Computed values

Formula  Space group  Case  Functional  Distance from the Ti atom to its nearest neighbour, O (charge +2) [Å]  Displacement of the Ti atom from the lattice site (charge +2) [Å]  Distance from the Ti atom to its nearest neighbour, O (charge +1) [Å]  Displacement of the Ti atom from the lattice site (charge +1) [Å]  Distance from the Ti atom to its nearest neighbour, O (charge 0) [Å]  Displacement of the Ti atom from the lattice site (charge 0) [Å]
Al₂MgO₄ spinel  Fd3̄m, cubic  substitutional titanium impurity at the magnesium site (Ti(Mg))  HSE06  1.81  0.00  1.92  0.00  2.02  0.00